Calculated properties

Within HSE06@PBE, the (100) facet of tetragonal zirconia (3.6 Å film) is found to have an ionization energy of 7.3 eV.
Within DFT (LDA), the (110) surface of orthorhombic tridymite (SiO2) (C2221) (4.4 Å film) is found to have an ionization energy of 8.6 eV. Measurements on SiO2 (amorphous) find an ionisation energy of 9.4 eV.
Within DFT-PBE, the (11-20) facet of hexagonal NaNbSeS (#187) (8.5 Å film) is found to have an ionization energy of 3.4 eV.
Within RPBE, the (0001) facet of 4H-germanium (#194) (6.7 Å film, hydrogen-capped) is found to have an ionization energy of 4.7 eV.
Within rSCAN, the (11-20) facet of trigonal HgZnSSe (#156) (4.0 Å film) is found to have an ionization energy of 6.0 eV.
Within DFT-PBE, the (110) surface of zinc-blende InP (F-43m) (6.3 Å film) is found to have an ionization energy of 5.2 eV. Experimentally, it has an ionisation energy of 5.68 eV (single crystal, (110) face, photoelectric threshold).
Within HSEsol, a sheet of SnGeSb4Te8 (C2/m) (2 layers) is found to have an ionization energy of 4.8 eV.
Within PBE+D3, the (010) facet of monoclinic In2AlP2As (#8) (4.1 Å film) is found to have an ionization energy of 5.4 eV.
The (11-20) facet of rhombohedral GaScN2 (#160) (9.9 Å film) was studied in DFT-PBEsol, where its ionization energy equals 4.3 eV.
Within PBE+D3(BJ), a two-dimensional (2D) nanosheet of rhombohedral InGaSe2 (#160) (4 layers) (remark: doubtful) is found to have an ionization energy of 5.6 eV.
The (0001) surface of Li3Bi (P63/mmc) (8.5 Å film) was studied in DFT-HSE06, where its ionization energy equals 3.3 eV. Measurements on Li3Bi (Fm-3m) find an ionisation energy of 3.6 eV (photoemissive threshold).
Within r²SCAN+D3(BJ)-ATM, a (110)-oriented film of indium arsenide (about 13 Å thick, with P for the outermost As) is found to have an ionization energy of 5.2 eV.
A two-dimensional (2D) nanosheet of 2H-tungsten ditelluride (#194) (1 layer) was studied in DFT-r2SCAN, where its ionization energy equals 4.8 eV.
The (001) surface of CaWO4 (I41/a) (5.8 Å film) was studied in DFT-PBE, where its ionization energy equals 7.5 eV.
The (001) surface of MgO (Fm-3m) (6.3 Å film) was studied in DFT-r2SCAN, where its ionization energy equals 5.4 eV. When MgO (Fm-3m) is measured, the ionisation energy is 6.7 eV (MIES).
Within DFT-PBEsol, the (100) surface of In2Al3As5 (I-4m2) (8.3 Å film) is found to have an ionization energy of 5.1 eV.
The (11-20) surface of CdHgTe2 (R3m) (9.2 Å film) was studied in DFT-PBEsol, where its ionization energy equals 5.1 eV.
A (110)-oriented film of lithium iodide (about 11 Å thick, with H for the outermost I) was studied in DFT-PBE, where its ionization energy equals 4.1 eV.
Within DFT-PBEsol, the (11-20) facet of trigonal Al3AsSb2 (#156) (10.6 Å film) is found to have an ionization energy of 5.0 eV.
A sheet of PbSe (Cmcm) (1 layer) was studied in DFT-PBEsol, where its ionization energy equals 4.5 eV.
Within r²SCAN+rVV10, the (10-10) facet of rhombohedral MgZnSe2 (#166) (5.5 Å film) is found to have an ionization energy of 5.2 eV.
The (100) facet of orthorhombic RbO (#71) (4.2 Å film) was studied in DFT-PBE, where its ionization energy equals 1.7 eV.
The (001) facet of wolframite indium tantalate (10.3 Å film) was studied in HSE06@PBE, where its ionization energy equals 8.0 eV.
The (010) surface of Al5InP6 (Cm) (11.7 Å film) was studied in DFT-PBE, where its ionization energy equals 5.7 eV.
The (11-20) facet of rhombohedral InAlSb2 (#160) (9.0 Å film) was studied in DFT (LDA), where its ionization energy equals 4.9 eV.
A two-dimensional (2D) nanosheet of SnGePBr was studied in DFT-PBE, where its ionization energy equals 5.2 eV.
A two-dimensional (2D) nanosheet of rhombohedral In2SeS (#160) (3 layers) was studied in DFT (LDA) (remark: doubtful), where its ionization energy equals 6.1 eV.
Within DFT (LDA), the (11-20) facet of rhombohedral InScO3 (#161) (5.5 Å film) is found to have an ionization energy of 6.7 eV.
A two-dimensional (2D) nanosheet of monoclinic lithium tetrachlorogallate (#12) (1 layer) was studied in PBE+D3(BJ), where its ionization energy equals 7.7 eV.
The (001) surface of MgTa2O6 (P42/mnm) (18.4 Å film) was studied in DFT (LDA), where its ionization energy equals 7.8 eV.
The (010) facet of monoclinic GeSiO4 (#14) (8.7 Å film) was studied in HSE06@PBE, where its ionization energy equals 9.8 eV.
The (010) facet of lautite (CuAsS) (5.6 Å film) was studied in DFT-PBEsol, where its ionization energy equals 5.0 eV.